Calculated properties

rev-vdW-DF2 gives the reaction Ru(cymene)* → Ru* + cymene* on Ru(10-15) (cymene: p-cymene) (remark: this method missed its lab check; DFT didn't follow the whole path; an earlier saddle may be higher) an activation barrier relative to the adsorbed reactant of 1.27 eV.